Simulation summary

- HfTaC2 (R-3m): GGA-PBEsol calculated band-gap energy 0.00 eV
- PbS3 (P21/m), under an applied pressure of 3 GPa: r2SCANh (remark: doubtful) calculated band-gap energy 0.34 eV